We ran HISS on substitutional C at the Si site near the interface between SiO2 and the polar faces of 4H-SiC (in 4H-SiC, 6.4 Å from C-face SiO2/4H-SiC(000-1) interface 2, site coordinated by 4 C) (remark: one site in one model; shallow levels aren't counted) and found that its equilibrium defect charge for any Fermi-level position in the band gap of 4H-SiC is 0.00 e.